Formula  Symmetry  System  Functional  Distance between Re and its nearest neighbor As in the +2 charge state [angstrom]  Re off-site displacement, q = +2 [angstrom]  Distance between Re and its nearest neighbor As in the +1 charge state [angstrom]  Re off-site displacement, q = +1 [angstrom]  Distance between Re and its nearest neighbor As in the 0 charge state [angstrom]  Re off-site displacement, q = 0 [angstrom]
ordered Ga₀.₈₇₅Al₀.₁₂₅As  F4̄3m, #216  Re_Ga, ordered alloy, Wyckoff position 4a, coordinated by 4 As at an average distance of 2.46 Å  DFT (r2SCAN)  2.39  0.05  2.41  0.04  2.40  0.02